At the r2SCAN level, K4NiPdTe4 [C2/m] shows a Pd–neighbour distance averaged over the 4 closest atoms of 2.665 angstrom and a Ni–neighbour distance averaged over the 4 closest atoms of 2.544 angstrom.